{"compound": "Hg3AsTe4Cl", "space_group": "P63mc", "method": "r²SCAN+rVV10", "calculated smallest valence-to-conduction band separation at the same k-point [eV]": 1.51}
{"compound": "F₆Fe₂NiO", "space_group": "Cc", "method": "r²SCAN+U", "volume per atom [Å³ per atom]": 11.5}
{"compound": "lithium metatitanate", "space_group": "C2/m", "method": "r²SCAN+U", "magnetization M [μB per atom]": 0.00}
{"compound": "Ti2CdB2", "space_group": "P63/mmc", "method": "r2SCAN", "calculated density [g/cm³]": 5.95, "energy relative to competing phases [meV per atom]": 39, "cohesive energy of the solid [eV/atom]": 5.24, "DOS(E_F) [per eV per atom]": 0.36}
{"compound": "Ba₂MoNbO₆", "space_group": "P4₂/mmc", "method": "r²SCAN+U", "calculated density [g/cm³]": 6.66, "energy relative to competing phases [meV per atom]": 37}
{"compound": "Cl₂Ir₂OsZr₄", "space_group": "P-4m2", "method": "PBE", "E_f [eV/atom]": -0.99}
{"compound": "MnO₆Ra₂Re", "space_group": "R-3m", "method": "r2SCAN", "maximum local magnetic moment [μB]": 4.12, "μ_0M [T]": 0.16, "magnitude of the spin polarization at the Fermi level [%]": 100, "ferromagnetic stabilization energy relative to the lowest competing magnetic order [meV per magnetic atom]": 13}
{"compound": "Tl4GdTe3", "space_group": "I4/mcm", "method": "r2SCAN", "calculated density [g/cm³]": 8.76, "energy relative to competing phases [meV per atom]": 130, "cohesive energy of the solid [eV/atom]": 3.02, "DOS(E_F) [per eV per atom]": 0.55}
{"compound": "Ba2SnOS3", "space_group": "Ama2", "method": "r²SCAN+rVV10", "magnetization M [μB per atom]": 0.00}
{"compound": "FeAlF6", "space_group": "R-3", "method": "r2SCAN", "calculated density [g/cm³]": 3.51, "energy relative to competing phases [meV per atom]": 20, "cohesive energy of the solid [eV/atom]": 4.92}
{"compound": "Pt₂Si₂Y", "space_group": "P4/nmm", "system": "compare: elements", "method": "RPBE", "RPBE equilibrium volume [Å³ per atom]": 17.73, "RPBE formation energy [eV/atom]": -1.070}
{"compound": "Mo₃Na₂O₁₀", "space_group": "Fmm2", "method": "r2SCAN", "magnetization M [μB per atom]": 0.00}
{"compound": "ZnMn3O4", "space_group": "P-43m", "method": "r²SCAN+U", "stabilisation energy of the lowest-energy order found (collinear or non-collinear) with respect to the candidate's own magnetic order [meV per magnetic atom]": 12.8, "non-collinear energy gain ΔE at fixed cell and atomic positions [meV per magnetic atom]": 15.6, "spin-spin angle θ_ij of the nearest noncollinear pair [degrees]": 120, "E(lowest collinear) − E(noncollinear) [meV per magnetic atom]": 12.8, "energy lowering from the most stable planar or collinear to a non-coplanar spin structure [meV per magnetic atom]": 0.0, "E_FM − E_min (minimum over collinear and non-collinear orders) [meV per magnetic atom]": 143}
{"compound": "Fe2RuCl6", "space_group": "C2/m", "method": "r²SCAN+rVV10", "calculated density [g/cm³]": 3.83, "energy relative to competing phases [meV per atom]": 41, "cohesive energy of the solid [eV/atom]": 3.70}
{"compound": "TlCoO2", "space_group": "I-42d", "method": "r²SCAN+U", "E_f [eV/atom]": -0.93}
{"compound": "MnV3O5", "space_group": "P-1", "method": "r²SCAN+U", "volume per atom [Å³ per atom]": 10.8}
{"compound": "Rb2AuBi", "space_group": "Cmcm", "method": "PBE", "E_f [eV/atom]": -0.42}
{"compound": "CrMoO4", "space_group": "Cmmm", "method": "PBE+U", "maximum local magnetic moment [μB]": 2.46, "μ_0M [T]": 0.71, "ferromagnetic stabilization energy relative to the lowest competing magnetic order [meV per magnetic atom]": 19}
{"compound": "Cu₂Mn₅O₁₂", "space_group": "P-1", "method": "r²SCAN+U", "calculated density [g/cm³]": 4.63, "energy relative to competing phases [meV per atom]": 52}
{"compound": "cubic perovskite barium lithium hydride", "method": "r2SCAN", "bulk modulus K [GPa]": 39}
{"compound": "lithium orthothiostannate", "space_group": "I-42m", "observed": "Li4SnS4 (orthorhombic, Pnma): density 2.552 g/cm³ (X-ray density)", "method": "r2SCAN", "calculated density [g/cm³]": 2.37, "cohesive energy of the solid [eV/atom]": 3.54}
{"compound": "Bi₂F₂NiTh₂", "space_group": "P-4m2", "method": "HSE06", "calculated band gap E_g [eV]": 0.00}
{"compound": "Br₃CsNb", "space_group": "P6₃/mmc", "method": "PBE", "calculated band gap E_g [eV]": 0.72}
{"compound": "N₂NiW", "space_group": "Cmcm", "method": "PBE", "calculated density [g/cm³]": 11.66, "energy relative to competing phases [meV per atom]": 174, "cohesive energy of the solid [eV/atom]": 6.03, "DOS(E_F) [per eV per atom]": 0.21}